Simulation summary

According to r²SCAN molecular dynamics, the carbon recoil atom in silicon carbide (SiC) in P6_3mc (4H polytype, on one of the polytype's inequivalent sites, bonded to 4 Si, 192-atom cell at 0 K, kicked about 3° off [000-1], 3° from pointing at a bonded neighbour, on a line that passes 0.1 Å from the Si atom 1.9 Å ahead) has a largest single-atom E_kin excluding the struck atom, following a recoil of 35.7 eV of 21.6 eV, a largest single-atom E_kin excluding the struck atom, following a recoil of 42.8 eV of 26.7 eV, a largest single-atom E_kin excluding the struck atom, following a recoil of 51.4 eV of 33.1 eV, a largest single-atom E_kin excluding the struck atom, following a recoil of 61.6 eV of 40.5 eV, a largest single-atom E_kin excluding the struck atom, following a recoil of 74 eV of 49.9 eV and a largest single-atom E_kin excluding the struck atom, following a recoil of 88.7 eV of 61.0 eV.